* reaction of Zr(OH)3(NHZr(OH)3) with HF in water to yield Zr(OH)3(NH2) and ZrF(OH)3, 1 molar in pure water, molecules treated as undissociated, explicit solvent omitted: DLPNO-CCSD(T)/CBS//B3LYP-D4 plus ωB97M-V/SMD solvation (remark: checked against only a few measurements; the continuum hydrates HF too weakly) reaction free energy at 25 °C -128.6 kJ mol⁻¹
* the gas-phase dissociative ionization e⁻ + RhHCl → RhH⁺ + Cl + 2 e⁻: PBE0-D3(BJ)//ωB97X-D3(BJ) (remark: not checked against measurements) thermodynamic threshold (T = 0 K) 11.70 eV